Computed values

Within r²SCAN+rVV10, TlHgBr2F (space group No. 11) is found to have an average Bader volume of Tl of 29.5 Å³, an average Bader volume of Hg of 20.8 Å³, an average Bader volume of Br of 34.7 Å³ and an average Bader volume of F of 14.3 Å³. Within r²SCAN+rVV10, C16H12N2O6Zn (space group No. 2) is found to have an average Bader volume of N of 13.4 Å³, an average Bader volume of H of 4.8 Å³, an average Bader volume of Zn of 10.0 Å³, an average Bader volume of C of 10.1 Å³ and an average Bader volume of O of 17.5 Å³. Tb2Al3Ge4 (space group No. 64) was studied in r²SCAN, where its average Bader volume of Tb equals 17.5 Å³, its average Bader volume of Al equals 9.4 Å³ and its average Bader volume of Ge equals 27.4 Å³. Y2Ni3CuAs4 (space group No. 115) was studied in r²SCAN, where its average Bader volume of Y equals 15.2 Å³, its average Bader volume of Ni equals 13.3 Å³, its average Bader volume of Cu equals 13.2 Å³ and its average Bader volume of As equals 19.5 Å³. ZrRh6Zn5 (space group No. 65) was studied in r²SCAN, where its average Bader volume of Zr equals 11.6 Å³, its average Bader volume of Rh equals 16.9 Å³ and its average Bader volume of Zn equals 10.9 Å³. Na2Ag3Zn (space group No. 166) was studied in r²SCAN, where its average Bader volume of Na equals 9.8 Å³, its average Bader volume of Ag equals 26.4 Å³ and its average Bader volume of Zn equals 20.4 Å³. Within r²SCAN+rVV10, Ag3Te2 (space group No. 99) is found to have an average Bader volume of Ag of 18.8 Å³ and an average Bader volume of Te of 32.7 Å³. Within r²SCAN, Cu6GeNbS8 (space group No. 186) is found to have an average Bader volume of Cu of 13.6 Å³, an average Bader volume of Ge of 13.6 Å³, an average Bader volume of Nb of 12.5 Å³ and an average Bader volume of S of 24.4 Å³.